Simulation summary

Within r²SCAN+rVV10, NaSrBiSe3 (P2_1/m) is found to have a mean Bader basin volume (Na) of 9.9 Å³, a mean Bader basin volume (Sr) of 19.2 Å³, a mean Bader basin volume (Bi) of 24.3 Å³ and a mean Bader basin volume (Se) of 38.2 Å³.
BiMgF6 (P-31c) was studied in r2SCAN meta-GGA, where its nearest neighbours (Mg–F) equals 1.99 Å and its nearest neighbours (Bi–F) equals 2.14 Å.
Zr6RhIn2 (P-62m) was studied in r2SCAN meta-GGA, where its permittivity at 633 nm (ε1) equals 1.1 and its permittivity at 633 nm (ε2) equals 20.
InTi4Se8 (R-3m) was studied in r²SCAN+rVV10, where its electrons per atom (filled shells, In 5s) equals 1.5, its band centre from the Fermi level (filled shells, In 5s) equals -4.27 eV, its electrons per atom (filled shells, In 5p) equals 1.3, its electrons per atom (filled shells, Ti 3d) equals 2.7, its band centre from the Fermi level (filled shells, Ti 3d) equals -3.02 eV and its electrons per atom (filled shells, Se 4p) equals 4.5.